Simulation summary

r2SCAN+rVV10 run on O2 adsorbed at the a-SiO2 surface with an F density of 4.1 per nm², undissociated, 0.69 molecules/nm² (remark: one small patch, and a learned potential made the glass; the surface is metastable, as it has a lower form) finished: deformation energy of the surface = 0.00 eV, deformation energy of the adsorbate = 0.00 eV, interaction energy of the deformed adsorbate and surface = -0.21 eV, nonlocal dispersion term of the adsorption energy = -0.15 eV, zero-point energy change on adsorption = 0.02 eV, highest harmonic wavenumber of the adsorbate = 1619 cm-1
r2SCAN-D4//ωB97X-D3(BJ) run on gaseous TiEtCl3, name: trichloro(ethyl)titanium (remark: not checked against measurements) finished: vertical ionization energy = 9.73 eV, adiabatic ionization energy = 8.96 eV, vertical electron affinity = 1.34 eV, adiabatic electron affinity = 1.86 eV, anion vertical detachment energy = 2.19 eV
a collision-limit estimate on CCSD(T)//PBE0-D3(BJ) run on the gas-phase reaction SiH3(OCH2CF3) → SiH3 + OCH2CF3 (remark: not checked against measurements) finished: log10 of an upper bound on the high-pressure rate constant in s⁻¹ (200 °C) = -32.9, log10 of an upper bound on the high-pressure rate constant in s⁻¹ (300 °C) = -23.9, log10 of an upper bound on the high-pressure rate constant in s⁻¹ (400 °C) = -17.5
ωB97M-V/C-PCM//B3LYP-D4 run on aqueous-phase scission of the molybdenum–oxygen bond in MoO2(OH)-OMoO2OH (a molecular model for MoO3) by HBr, extra explicit H2O: 3, etchant: 1 mol/L, preassociated, pathway: metal binds incoming ligand first (remark: this method missed its lab check; the vibrations don't confirm a saddle; includes the metal's uptake of water; the metal may hold too few waters; forms with a further bridge, which can be much lower, were left out) finished: Gibbs energy of the second transition state relative to the separated reactants (Mo-O breaks, 25 °C) = 41.0 kJ/mol
r2SCAN+rVV10 run on fluorinated β-Ga2O3(010), with 11.6 F per nm², reaction Ga* + 3 F* + 2 SiI4(g) → Ga vacancy + GaFI2(g) + 2 SiFI3(g) at a top Ga atom (originally bonded to 3 F and 2 O), 1.37 nm² cell (remark: this method missed its lab check on which materials etch; the surface is metastable, as it has a lower form) finished: overall reaction energy per atom removed = 2.62 eV
DFT (LDA) run on layered hexagonal phase of AlN containing calcium at 8.33% and silicon at 8.33% of the cation sites, constrained to stay flat, lattice-matched in plane to wurtzite (0001), biaxially strained by -3%, one SQS supercell (Al40Ca4Si4N48) (remark: not checked against measurements) finished: energy relative to the wurtzite film = 626.4 meV per formula unit
optB88-vdW//rev-vdW-DF2 run on *Al(C2H5)3Br → *Al(C2H5)3 + *Br on Al3Ti(110) (Al-terminated) (remark: the same calculation in rev-vdW-DF2 missed its lab check; a reactant or product has no intact minimum) finished: activation barrier from the adsorbed reactant = 0.34 eV
rev-vdW-DF2 run on atomic H adsorbed on Ru(0001) precovered with 3.9 CN per nm², 1.02 nm² cell finished: shortest bond from adsorbate H to surface Ru = 1.84 Å
HSE06 on r2SCAN geometries run on amorphous gallium zinc oxide with an atomic Ga:Zn ratio of 1:1, Ga atom (neighbours O at 1.83, 1.85, 1.89 and 1.92 Å; nearest metal Zn at 2.93 Å; 4.14 Å from the defect) at an O vacancy (charge +1; the missing O was bonded to 1 Ga and 2 Zn; nearest metals Zn at 1.7 Å, Ga at 1.9 Å, Zn at 2.1 Å, Ga at 3.1 Å and Ga at 3.4 Å) (remark: a learned potential made the glass; this form is never the stable one in HSE06) finished: net s spin on the atom (in its PAW sphere) = 0.002 electrons, net p spin on the atom (in its PAW sphere) = 0.003 electrons, net d spin on the atom (in its PAW sphere) = 0.001 electrons
r2SCAN+rVV10 run on amorphous Al2O3 with 7.2 OH per nm², reaction O-H* + AlMe2(OiPr) → O-AlMe2* + iPrOH (AlMe2(OiPr) = isopropoxodimethylaluminium) at a full inhibitor layer of bis(dimethylamino)dimethylsilane (bound by SiMe2(NMe2)2 + H* → SiC4H12N* + C2H7N; 1.8 per nm²), 1.11 nm² cell (remark: one patch of a glass that a learned potential made; the slab has a lower form) finished: reacting H-O distance at the transition state (shorter of two) = 1.21 Å, reacting H-O distance at the transition state (longer of two) = 1.24 Å, reacting Al-O distance at the transition state (shorter of two) = 1.87 Å, reacting Al-O distance at the transition state (longer of two) = 1.92 Å
B2GP-PLYP-D3(BJ)//ωB97X-D3(BJ) run on gas-phase dissociation CoCl(tmeda) → Co(tmeda) + Cl, tmeda: tetramethylethylenediamine (remark: not checked against measurements; a ground state's spin is unsure; an electronic state is unsure) finished: bond dissociation energy at 0 K = 5.60 eV
DFT-HSE06 run on m-HfO2, Ti_Hf center, μ_tot(q = +1) = 1 μB, μ_tot(q = 0) = 0 μB (remark: the host also self-traps holes; such energies were too low in their lab check) finished: vertical photoionization energy (hole release from charge +1) = 1.63 eV
r2SCAN-D4//ωB97X-D3(BJ) run on gas-phase dissociative ionization e⁻ + GaCl3(NHMe2) → GaCl2(NHMe2)⁺ + Cl + 2 e⁻ (remark: not checked against measurements) finished: thermochemical threshold energy at 0 K = 10.94 eV
LAK on r2SCAN geometries run on InGaZnO4 in the amorphous state, O atom (bonded to 1 In, 1 Ga and 2 Zn; 3.02 Å from the defect) at an O vacancy holding one H (charge -1; as H on metal; the missing O was bonded to 1 In and 3 Ga; nearest metals Ga at 2.0 Å, Ga at 2.2 Å, Ga at 2.5 Å, In at 2.5 Å and In at 2.9 Å) (remark: such values missed their lab check; a learned potential made the glass; metals trap two of the electrons, and in HSE06 such forms are almost never as stable as charge +1) finished: quadrupole coupling C_Q of ¹⁷O = 2.75 MHz
rev-vdW-DF2 run on bare Cu(100), ordered monolayer of the carboxylic acid C7H6O2 (R-COOH → RCOO* + ½ H2, R = phenyl) (remark: this kind of calculation missed its lab check) finished: packing density with the lowest energy per molecule (out of 3.94, 4.51 and 5.26) = 4.51 molecules/nm²
r2SCAN+rVV10 run on slab model of the orthorhombic Pca21 ZrO2 (111) surface (free-standing, 6 cation layers), bulk P ∥ c, clean slab (remark: not checked against measurements) finished: mean bond length in cation layer 1 (counted from the polarization's positive face) = 2.112 Å, mean bond length in cation layer 2 (counted from the polarization's positive face) = 2.139 Å, mean bond length in cation layer 3 (counted from the polarization's positive face) = 2.141 Å, mean bond length in cation layer 4 (counted from the polarization's positive face) = 2.138 Å, mean bond length in cation layer 5 (counted from the polarization's positive face) = 2.140 Å, mean bond length in cation layer 6 (counted from the polarization's positive face) = 2.122 Å
DFT (LDA) run on polar orthorhombic (Pca21) ZrO2 with Cd on 6.25% of the cation sites and compensating vacancies on 3.12% of the O sites, fully relaxed, single Zr30Cd2O62 SQS (remark: not checked against measurements) finished: mean optical permittivity = 5.44
transition-state theory on HSE06-D3(BJ)//r2SCAN+rVV10 run on Si(001)-(2×1):H surface with SB steps of the nonrebonded type, bare only at the reaction site, reaction GeH3* + H* → GeH2* + H2(g) (elimination from an adsorbed fragment; the group's H leaves with the other site's H) at two neighbouring atoms of a step's edge (Si-GeH3 and Si-H), 4.73 nm² surface cell (remark: not checked against measurements) finished: log10 of the rate constant of crossing the barrier in s⁻¹ (400 °C) = -2.1, log10 of the rate constant of crossing the barrier in s⁻¹ (600 °C) = 1.9, log10 of the rate constant of crossing the barrier in s⁻¹ (800 °C) = 4.3, log10 of the rate constant of crossing the barrier in s⁻¹ (1000 °C) = 6.0
DFT-HSE06 run on 4H-SiC in P63mc, interstitial C, in its lowest form at each charge (remark: the spin is unsure; not checked against measurements) finished: transition level above the valence band top at a hydrostatic volume change of -1.5% (+1/0) = 1.537 eV, transition level above the valence band top at a hydrostatic volume change of +1.5% (+1/0) = 1.478 eV, transition level above the valence band top at -2% biaxial strain in the (001) plane (+1/0) = 1.503 eV, transition level above the valence band top at +2% biaxial strain in the (001) plane (+1/0) = 1.333 eV, transition level above the valence band top at -1% strain under uniaxial stress along [100] in the most favourable orientation (+1/0) = 1.418 eV, transition level above the valence band top at +1% strain under uniaxial stress along [100] in the most favourable orientation (+1/0) = 1.478 eV
DFT (LDA) run on Zn/Ti co-substituted wurtzite AlN with cation-site fractions of 8.33% Zn and 8.33% Ti, (0001)-oriented film at 0% biaxial strain, single Al40Zn4Ti4N48 special quasirandom structure (remark: the same calculation in HSE06 missed its lab check) finished: computed band gap (counting any defect levels) = 1.7 eV
r2SCAN-D4/SMD//B3LYP-D4 with 12 explicit outer waters run on [In(NH3)4(H2O)2]^3+ + NH3 <=> [In(NH3)5(H2O)]^3+ + H2O (aqueous) (remark: the same calculation in ωB97M-V/SMD missed its lab check; the method's mean absolute error on like measurements is 1.9 log units) finished: log10 of the binding constant at 25 °C = 3.3
LDA on r2SCAN+rVV10 geometries run on a free-standing (100) film of 8 cation layers cut from anatase (I41/amd) TiO2, at -2% biaxial strain, bare (remark: not checked against measurements; these methods wrongly put other TiO2 phases below rutile) finished: energy relative to the bulk rutile (P42/mnm) phase without strain = 203.4 meV per cation, energy of the equally strained crystal that it was cut from relative to the bulk rutile (P42/mnm) phase without strain = -30.9 meV per cation
DFT-r2SCAN run on F at the coincidence interface of Rh(111) with Ti-terminated TiN(111), one solute atom per 1.00 nm², matched at 16:13 surface cells, rotated by 13.9°, TiN strained by -0.4% and -0.4% (remark: not checked against measurements; an idealized interface, with no sites tried inside the TiN; the conductor would break within itself first) finished: free-surface segregation energy from a substitutional site in bulk Rh (negative if bound) (solute on the Rh fracture surface) = -3.73 eV
ωB97M-V//PBE0-D3(BJ) run on gas-phase reaction Ti(C5Me5)(OMe)3 + H2 → TiH(OMe)3 + C5Me5H (remark: not checked against measurements) finished: activation enthalpy at 298 K (one step, from separated reactants) = 218.2 kJ/mol, Gibbs energy of activation at 298 K and 1 bar (one step, from separated reactants) = 258 kJ/mol, Gibbs energy of activation at 500 K and 1 bar (one step, from separated reactants) = 286 kJ/mol, Gibbs energy of activation at 700 K and 1 bar (one step, from separated reactants) = 314 kJ/mol
r2SCAN+rVV10 run on tetragonal (P42/nmc) HfO2 with Y on 3.12% of the cation sites and Ta on 3.12% of the cation sites, stress-free, one quasi-random Hf30YTaO64 cell (remark: not checked against measurements) finished: computed band gap (counting any defect levels) = 4.5 eV
r2SCAN-D4//ωB97X-D3(BJ) run on gaseous Al(OH)3, name: trihydroxoaluminium (remark: not checked against measurements; the ion is at best metastable) finished: adiabatic electron affinity = 0.16 eV, anion vertical detachment energy = 1.01 eV
optB88-vdW//rev-vdW-DF2 run on the reaction CH3Cl* → CH3* + Cl* on Si-terminated TaSi2(10-12) (remark: the same calculation in rev-vdW-DF2 missed its lab check; a structure isn't fully relaxed) finished: activation barrier from the adsorbed reactant = 0.68 eV, energy of the transition state relative to the gas-phase reactant = 0.31 eV
ωB97M-V//ωB97X-D3(BJ) run on gas-phase dissociative ionization e⁻ + SnMe3(dmae) → SnMe3⁺ + dmae + 2 e⁻, dmae: 2-dimethylaminoethoxo (remark: not checked against measurements) finished: thermochemical threshold energy at 0 K = 9.93 eV
transition-state theory on ωB97M-V//r2SCAN+rVV10 run on amorphous Si3N4 with 4.3 NH2 and 4.3 NH per nm², reaction Mo(CO)6 → MoC6O6(NH2)* (in which the surface's Si-N bond parts, with what it took from the surface in brackets) at a full inhibitor layer of trichloro(propyl)silane (bound by Si(nPr)Cl3 + H* → SiC3H7Cl2* + HCl; 2.6 per nm²), less one molecule per cell,, 1.16 nm² cell, gas at 10 Pa (remark: not checked against measurements; from a constrained structure, not a true saddle; its edge-sharing tetrahedra may be unusually reactive; one patch of a glass that a learned potential made; the product can fall back, so it assumes a further step that takes 1 s; the slab has a lower form; with estimated vibrations) finished: log10 of the net rate per site in s⁻¹, ignoring competing reactions (150 °C) = -20.8, log10 of the net rate per site in s⁻¹, ignoring competing reactions (250 °C) = -17.6, log10 of the net rate per site in s⁻¹, ignoring competing reactions (350 °C) = -16.8
DFT-r2SCAN run on H_i defect in amorphous In-W oxide, cation ratio In:W = 5:1, in charge state -1, bonded as H–O(In)3 with O–In distances 2.19, 2.21, 2.32 Å, next O 1.83 Å from H (remark: a learned potential made the glass; this method's wavenumbers just missed their lab check) finished: harmonic O-H stretch wavenumber = 3397 cm-1, O-H bond length = 0.983 Å, Bader charge of H = 0.62 e
r2SCAN+rVV10 run on ZrO2 + 6.25 at.% Y (cation basis), orthorhombic Pbca, antipolar, with 1.56% of O sites empty to balance the dopant charge, coherent with the (001) plane of the polar phase at -2% biaxial strain, in its own most stable orientation, one SQS supercell (Zr30Y2O63) (remark: not checked against measurements) finished: shortest edge of the pseudocubic cell = 4.975 Å, middle edge of the pseudocubic cell = 5.175 Å, longest edge of the pseudocubic cell = 5.283 Å
scalar-relativistic PBE0 run on phosphorus–arsenic neutral-atom pair in isolation, lowest-energy electronic solution found, vs. two non-interacting atoms (remark: not checked against measurements) finished: interaction energy (1.8 Å apart) = -3.449 eV, interaction energy (2 Å apart) = -4.181 eV